{"formula": "monoclinic NbS2Cl2", "sg": "C2/m", "xc": "DFT-r2SCAN", "E_form [eV/atom]": -1.24}